Y3FeIn5 in P-62m was studied in MACE-MPA-0 (machine-learned potential) (remark: not the ground state; without LO-TO splitting), where its highest zone-center phonon equals 167 cm⁻¹. Within DFT (r2SCAN), O4Pb2Ta in #139 is found to have a formation energy of -1.94 eV per atom.